Calculated properties

ordered Sn0.5Ge0.25Si0.25 in P3m1, Si_Sn⁰ defect (next to 3 Ge and 1 Si), vs. pure elements, 32 atoms/cell by TPSS (remark: doubtful: it includes the strain energy of another functional's geometry) → E_form 0.04 eV
ordered Sn0.6Si0.4 in R-3m, V_Sn⁰ defect (site 3 of 3), Sn-rich environment, 30 atoms per supercell by GGA-PBEsol → E_form 1.14 eV
Ga5BAs6 in Pmm2, V_As⁰ defect (site 1 of 4), vs. pure elements, 24 atoms/cell by PBE+D3 (remark: doubtful: it includes the strain energy of another functional's geometry) → E_form 3.24 eV
aluminum indium gallium antimonide (Al2InGa3Sb6) in Cm, In_Sb⁰ defect (site 3 of 4), vs. pure elements, 36 atoms/cell by GGA-PBEsol → E_form 1.56 eV